Crystal, Space group, Functional, Formation energy [eV/atom]
trigonal BaSnWO6, P312, DFT-HSE06, -2.3
cubic ordered Cd0.25Zn0.75Se, P-43m, PET-MAD-S 1.6 (machine-learned potential), -0.8
monoclinic Sc3Tl2InTe6, C2/m, r2SCAN+rVV10, -1.1
cubic ScCu4Al, F-43m, DFT-r2SCAN, -0.3